Computed values

1. O diffusion along the coincidence interface of Ir(111) with O-terminated α-quartz SiO2(0001), 13:4 lattice match, 13.9° rotation, strains of -0.4% and -0.4% in SiO2: r2SCAN (remark: this method missed its lab check; an idealized interface; metastable, as the host can rebuild around the defect; may depend on the cell's width) migration activation energy Em of the O interstitial along [-101] 1.51 eV, migration activation energy Em of the O interstitial along [1-21] 1.51 eV
2. rearranged amorphous Si3N4 with F and NH, one impact of a neutral 25 eV Cl atom, normal incidence, b(H) = 1.77 Å and b(N) = 1.30 Å, with H 0.7 Å above the top and N at it, Ts = 0 K, depth counted from the highest atom of the host, positive below: r2SCAN molecular dynamics (remark: one trajectory, not a mean; a learned potential made the glass) ΔE_pot at 46.8 fs 11.99 eV, ΔE_pot at 96.7 fs 15.99 eV, ΔE_pot at 170 fs 11.96 eV, ΔE_pot at 250.4 fs 10.06 eV, ΔE_pot at 331.2 fs 6.30 eV
3. La2Si2O7 in the amorphous state, one N2 molecule, at the minimum-energy site of one simulation cell, centre 2.59 Å from the closest atom of the guest-free glass, closest contact N···O = 2.62 Å: r2SCAN+rVV10 (remark: not checked against measurements; a learned potential made the glass; a lower site may be missing) solution energy E_sol (gas-phase reference, negative = bound) 0.09 eV, vibrational zero-point contribution to the solution energy E_sol 0.05 eV
4. CoSi2 (space group Fm-3m), randomly placed Co atoms on Si sites, 5.8 per 100 lattice sites, or 9% of the Si sites, begun with parallel moments: PBEsol approximate relative contribution of cobalt to the PDOS at EF 87 %, approximate relative contribution of silicon to the PDOS at EF 13 %
5. 2H-AlN, calcium–hafnium defect pair (Ca_Al–Hf_Al), charge +1, spin 1/2, about C1 symmetry, nucleus: Al with 4 N at 1.85 to 1.94 Å, 1.94 Å from the atom with the most spin: DD-PBE0 on HSE06 geometries (remark: the isotropic part lacks core polarization) ²⁷Al Fermi contact coupling A_iso -20.4 MHz, axial part b of the aluminum-27 hyperfine interaction (A∥ = A_iso + 2b) 0.88 MHz
6. 4H-SiC (space group P6_3mc), arsenic–magnesium defect pair (As_Si–Mg_Si), 4H polytype, charge 0, spin 1/2, on the quasi-cubic site of Si and the quasi-cubic site of Si, about C1 symmetry, nucleus: Si with 4 C at 1.87 to 1.89 Å, 1.87 Å from the atom with the most spin: PBEsol on HSE06 geometries (remark: the isotropic part lacks core polarization) ²⁹Si isotropic hyperfine coupling constant 16.2 MHz, ²⁹Si anisotropic HFCC A_aniso (A∥ = A_iso + 2A_aniso) 0.04 MHz
7. the gas-phase protolysis In(NH2)F2 + NH3 → In(NH2)2F + HF: ωB97M-V//ωB97X-D3(BJ) heat of reaction ΔH at 298 K 41.7 kJ mol⁻¹, reaction free energy ΔG at 100 °C and 1 bar 43.9 kJ mol⁻¹, reaction free energy ΔG at 200 °C and 1 bar 44.1 kJ mol⁻¹, reaction free energy ΔG at 300 °C and 1 bar 44.1 kJ mol⁻¹, reaction free energy ΔG at 400 °C and 1 bar 43.8 kJ mol⁻¹
8. Hf2Si2O5N2 in the amorphous state, reaction Hf-O + HBr → Hf-Br + H-O of one molecule with one Hf-O bond, for one representative 1.97 Å Hf–O bond, attacked Hf coordinated by 4 O and 2 N, leaving O by 2 Hf, Hf–O–Hf angle 132°: r2SCAN on r2SCAN+rVV10 geometries (remark: the same calculation in r2SCAN+rVV10 missed its lab check on reaction energies; a learned potential made the glass; other bonds change too; the search is unsure in glasses with a metal; the molecule falls apart with no barrier; the attacked bond doesn't fully break) energy of the product minus that of the free molecule plus the empty glass 1.35 eV
9. HfZrO4 (space group Pc), hafnium monovacancy (V_Hf), total magnetic moment 0 μB for q = 0 and 1 μB for q = -1: DD-r2SCAN (remark: the same atoms are lower as another defect) total mass-weighted distortion ΔQ (0/-1) 6.04 amu^½ Å, largest single-atom relaxation between charge states 0 and -1 1.02 Å
10. Al(acac)(ads) → Al(ads) + acac(ads) on RuAl(110) with mixed Al/Ru termination, acac: acetylacetonate: rev-vdW-DF2 (remark: a much lower path may exist; DFT didn't follow the whole path) breaking Al-O bond distance at the TS 2.69 Å, imaginary frequency of the transition state (magnitude, rigid slab) 65 cm^-1, Q_ads^TS (Bader, net) -0.70 e, zero-point energy correction to the forward activation energy -0.11 eV
11. MgZnO2 (space group Pmc2_1), germanium substituting for zinc (Ge_Zn), ordered phase of the alloy: DD-RSH-CAM (remark: the host's gap may be too wide) (2+/0) transition level above the valence band 4.97 eV, (2+/0) transition level below the conduction band 0.76 eV
12. hexagonal La2O3, hafnium–oxygen defect pair (Hf_La–O_i), charge-state-specific ground-state geometry: r2SCAN (remark: not checked against measurements) P_min (q = -1, EF at VBM), lowest principal value of the elastic dipole tensor Pij (P > 0 for expansion) 1.4 eV, median eigenvalue of Pij for q = -1 and EF = Ev (positive = lattice expansion) 1.4 eV, largest principal value of the elastic dipole tensor in charge state -1 with the Fermi level at the VBM (positive for lattice expansion) 7.0 eV
13. O-deficient site (V_O) with added N close to the a-SiO2/a-InGaZnO4 interface, 3.1 Å from interface 2 on the amorphous InGaZnO4 side: HSE06 (remark: one site in one model; shallow levels aren't counted; the passivant doesn't stay bonded at the defect; includes a wider rearrangement of the stack; a more oxidized form may be more stable; its depth differs with its charge) stable charge state at the a-InGaZnO4 VBM 5 e, stable charge state with the Fermi level at the conduction band minimum of a-InGaZnO4 -1 e
14. amorphous Ga-Zn-O with Ga:Zn = 5:1, O atom (bonded to 2 Ga and 1 Zn at 1.81 to 2.00 Å) (the higher in coupling of 2 such), pristine, quenched model 8: r2SCAN (remark: such values missed their lab check; a learned potential made the glass) ¹⁷O quadrupolar coupling constant C_Q 6.13 MHz, ηQ 0.43
15. bare a-Al2O3 surface, surface Al atom (bonded to 3 O, and to O of the adsorbate; 0.1 Å below the adsorbate-free surface's top heavy atom) beside intact adsorbed acetylacetone (enol), at a coverage of 0.90/nm²: r2SCAN ΔSCF on r2SCAN+rVV10 geometries (remark: one small patch, and a learned potential made the glass; at best metastable, as a reacted form is lower) ΔBE(Al 2p3/2) vs. the substrate peak -0.44 eV, Al 2p3/2 BE shift from the substrate line (initial-state part only) -0.72 eV, final-state contribution to the Al 2p3/2 core-level shift relative to the substrate peak 0.28 eV
16. amorphous indium gallium zinc oxide with an atomic ratio of In:Ga:Zn = 1:3:6, Zn atom (bonded to 5 O; 3.70 Å from the defect) at an O vacancy (charge +2; the missing O was bonded to 1 Ga and 2 Zn; nearest metals Zn at 2.3 Å, Zn at 2.4 Å, Ga at 2.5 Å, Zn at 2.9 Å and Ga at 3.0 Å): r2SCAN (remark: not checked against measurements; a learned potential made the glass; without the cell's charged background, about 0.2 eV higher per unit of positive charge; with the core hole its sign may differ) initial-state Zn 1s core-level binding energy shift relative to the Zn average in the defect-free film -0.41 eV, change in the atom's initial-state Zn 1s binding energy on introducing the defect 0.13 eV
17. Rh(CH2CHCH2)(CO)2(ads) → Rh(CH2CHCH)(CO)2(ads) + H(ads) on Si-terminated RhSi(011), MnP structure with axes b < a < c, at an Cl precoverage of 7.6 nm⁻², periodic surface cell of 1.58 square nanometres: rev-vdW-DF2 (remark: the layer rearranges into a higher form than its reference, and a lower one may exist; the barrier may be too low, as DFT didn't follow the whole path) breaking C-H bond distance at the TS 1.57 Å, imaginary frequency of the transition state (magnitude, rigid slab) 761 cm^-1, Q_ads^TS (Bader, net) -0.66 e, zero-point energy correction to the forward activation energy -0.21 eV
18. alpha-quartz SiO2, gallium–sodium defect pair (Ga_Si–Na_i), charge-state-specific ground-state geometry: DD-r2SCAN (remark: the supercell may bias an open shell's anisotropy; not checked against measurements) P_min (q = +1, EF at VBM), lowest principal value of the elastic dipole tensor Pij (P > 0 for expansion) -1.4 eV, median eigenvalue of Pij for q = +1 and EF = Ev (positive = lattice expansion) 5.0 eV, largest principal value of the elastic dipole tensor in charge state +1 with the Fermi level at the VBM (positive for lattice expansion) 10.3 eV
19. partially Cl-substituted H–Si(111), one H per top Si atom before 5.2 H→Cl exchanges per nm², one impact of a neutral 25 eV Ar atom, vertical incidence, aimed 0.1 Å from the highest Si, line passing 0.10 Å from an H at z = +1.5 Å and 0.10 Å from an Si at z = 0 (z up from the top), slab 0 K, at the projectile's peak force: r2SCAN molecular dynamics (remark: one trajectory, not a mean) projectile force F_proj 17.7 eV/Å, nearest-neighbour projectile–H separation dNN 1.26 Å, projectile depth below the topmost host atom (negative if above) -2.23 Å, kinetic energy of the projectile 15.24 eV
20. tin at the coincidence interface joining Mo(110) to a graphene bilayer, solute density one per 1.12 nm², 16:22 coincidence cell, 6.2° rotation, graphene strained by -0.1% and -2.6%: RPBE+D4 (remark: not checked against measurements; an idealized interface, with no sites tried inside the graphene; its dispersion energy is unsure; its electronic state is unsure) min E_seg vs. substitutional solute in bulk Mo (E_seg < 0: segregation favored) -1.75 eV
21. hydroxylated monoclinic HfO2 (001) facet with 7.6 μ-OH groups per nm², Si atom (in Cl5Si2; bonded to 3 Cl and Si) of the adsorbed product of the step O-H* + Si2Cl6 → O-Si(SiCl3)Cl2* + HCl (SiCl3 = trichlorosilyl), at a coverage of 0.95/nm²: HSE06 ΔSCF on r2SCAN+rVV10 geometries (remark: not checked against measurements; the product may have lower forms) Si 2p3/2 binding energy shift relative to Si bonded to 3 Cl and Si in gas-phase Si2Cl6 -2.07 eV
22. gaseous Fe(CO)3(PF3), name: tricarbonyl(trifluorophosphine)iron: PBE0-D3(BJ)//ωB97X-D3(BJ) (remark: the singlet is spin-contaminated, so the true gap is probably about twice this; a ground state's spin is unsure) electronic energy of the singlet state with respect to the triplet state 0.36 eV
23. amorphous In-Zn-O with In:Zn = 1:1, O atom (bonded to 3 In and 1 Zn; 2.79 Å from the defect) at an O vacancy (charge 0; the missing O was bonded to 4 In; nearest metals In at 1.4 Å, In at 2.0 Å, In at 2.4 Å, In at 2.5 Å and Zn at 3.3 Å): r2SCAN (remark: such values missed their lab check; a learned potential made the glass) ¹⁷O quadrupolar coupling constant C_Q 3.09 MHz, ηQ 0.56
24. HF2⁻-mediated Ta–O bond scission in the Ta2O5 model cluster TaO(OH)2-OTaO(OH)2 in water, +1 explicit H₂O, etchant 1 mol/L, metal coordinates the incoming group first: r2SCAN-D4/SMD//B3LYP-D4 (remark: this method missed its lab check; includes the metal's uptake of water; the metal may hold too few waters; with so few waters the separated reactants lie too high, so the etchant seems too reactive; forms with a further bridge, which can be much lower, were left out) relative free energy of the product complex (PC) at 25 °C, with the sum of the isolated reactants set to zero -84.9 kJ mol⁻¹